[LDA] L11 NiCu (space group R-3m), +2% biaxial strain in the (0001) plane, other dimensions held (remark: doubtful): density of states within about 0.2 eV of the Fermi level = 0.887 states/eV per atom
[r2SCAN] tantalum chromium aluminum carbide TaCrAlC (space group P6_3mc): density of states within about 0.2 eV of the Fermi level = 0.493 states/eV per atom
[PBE] hafnium palladium silicide HfPdSi2 (space group Pmc2_1): density of states within about 0.2 eV of the Fermi level = 0.358 states/eV per atom
[PBE] MoReSe4 (space group P-6m2): density of states within about 0.2 eV of the Fermi level = 0.560 states/eV per atom, spin polarisation near the Fermi level = 5.62 %, largest spin moment on one atom = 0.159 μB
[PBE] tungsten iridium oxide WIrO6 (space group P4/mmm): density of states within about 0.2 eV of the Fermi level = 0.387 states/eV per atom
[PBEsol] nickel cobalt silicide NiCo2Si3 (space group P4/mmm), on the lattice of RuCo2Si3: density of states within about 0.2 eV of the Fermi level = 0.664 states/eV per atom, Drude plasma energy (mean over directions) = 4.796 eV, Drude plasma energy (in the basal plane) = 5.331 eV, Drude plasma energy (along c) = 3.489 eV, resistivity times mean free path, ρλ (mean over directions) = 9.203 10⁻¹⁶ Ω m², resistivity times mean free path, ρλ (in the basal plane) = 7.332 10⁻¹⁶ Ω m²
[PBEsol] titanium vanadium oxide TiVO4 (space group I-4m2), +1.5% biaxial strain in the (110) plane: density of states within about 0.2 eV of the Fermi level = 0.531 states/eV per atom, spin polarisation near the Fermi level = 90.82 %, largest spin moment on one atom = 0.927 μB, energy relative to the unstrained cell = 2.872 meV/atom, mean in-plane stress, positive in tension = 2.962 GPa
[LAK] tantalum hafnium nitride TaHf3N4 (space group R-3m), at 1.5 GPa: density of states within about 0.2 eV of the Fermi level = 0.325 states/eV per atom
[PBEsol] MnFe intermetallic (space group Pm-3m): density of states within about 0.2 eV of the Fermi level = 1.163 states/eV per atom, mean Fermi velocity = 3.046 10⁵ m/s, spin polarisation near the Fermi level = 47.89 %, largest spin moment on one atom = 1.764 μB
[r2SCAN] manganese aluminum arsenide Mn2AlAs3 (space group P-6m2): density of states within about 0.2 eV of the Fermi level = 0.360 states/eV per atom, spin polarisation near the Fermi level = 8.74 %, largest spin moment on one atom = 3.499 μB
[PBEsol] titanium platinum silicide TiPtSi2 (space group Pmn2_1): density of states within about 0.2 eV of the Fermi level = 0.429 states/eV per atom
[PBEsol] TiTaCN (space group P4/mmm), on the lattice of TiHfCN: density of states within about 0.2 eV of the Fermi level = 0.366 states/eV per atom, mean Fermi velocity = 7.597 10⁵ m/s
[RPBE] hafnium zirconium niobium nitride Hf2ZrNbN4 (space group P3m1), at 5 GPa: density of states within about 0.2 eV of the Fermi level = 0.463 states/eV per atom
[PBE] Ag5CuSn2 (space group Pm): density of states within about 0.2 eV of the Fermi level = 0.260 states/eV per atom
[PBE] CuAl3 intermetallic (space group Pm-3m): density of states within about 0.2 eV of the Fermi level = 0.360 states/eV per atom, mean Fermi velocity = 12.24 10⁵ m/s, Drude plasma energy (mean over directions) = 10.53 eV, resistivity times mean free path, ρλ (mean over directions) = 6.109 10⁻¹⁶ Ω m²
[PBE] ordered Cd0.5Hg0.5O (space group P4/mmm): density of states within about 0.2 eV of the Fermi level = 0.172 states/eV per atom, mean Fermi velocity = 3.488 10⁵ m/s